Compound & Symmetry & Case & Theory & Remark & Result \\
\hline
half-Heusler LuNiSb & No. 216 & - & HSE06 & - & theoretical E$_{gap}$ 0.35 eV \\
Sn2ZrS5Se & P3m1 & on the lattice of Sn2PtS5Se & HSE06 & - & theoretical E$_{gap}$ 1.23 eV \\
ordered CdS$_{0.5}$Se$_{0.5}$ & No. 115 & +3.6% shear strain between [100] and [001] & GGA-PBEsol & - & ΔE vs. the undeformed cell 2.550 meV/atom; shear component of the stress tensor 0.871 GPa \\
AlN & F-43m & +2% biaxial strain in the (111) plane, other dimensions held & GLLB-SC & - & electron band mass 0.29 m_0 \\
Pb$_5$CdSe$_6$ & No. 12 & - & WC & doubtful: it includes the strain energy of another functional's geometry & ΔH$_f$ -0.59 eV/atom \\
PbSi$_5$Ge$_6$ & No. 8 & - & SevenNet-l3i5 (machine-learned potential) & - & ΔH$_f$ 0.09 eV/atom \\
PtAgCuNi & No. 47 & - & SevenNet-l3i5 (machine-learned potential) & - & average volume per atom 14.1 A^3/atom \\
Zr$_3$Si$_3$N$_8$ & No. 174 & -1.6% biaxial strain in the (0001) plane & TPSS & - & theoretical E$_{gap}$ 2.07 eV \\
ordered W$_{0.2}$Mo$_{0.8}$ & No. 87 & +0.5% biaxial strain in the (100) plane & LDA & - & average volume per atom 15.2 A^3/atom \\
SrPbTi$_2$O$_6$ & No. 121 & - & MACE-MPA-0 (machine-learned potential) & without LO-TO splitting & highest phonon wavenumber at q = 0 (without LO–TO splitting) 773 cm-1 \\
Hf$_8$Al$_4$CN$_3$ & No. 164 & +1.5% biaxial strain in the (0001) plane & SevenNet-l3i5 (machine-learned potential) & - & average volume per atom 16.6 A^3/atom \\
Ba3ZrTi2O9 & Pmm2 & -1% uniaxial strain along [001] & PET-OMAD-S (machine-learned potential) & - & ΔE vs. the undeformed cell 0.650 meV/atom; applied uniaxial stress (σ > 0 for tension) -1.579 GPa \\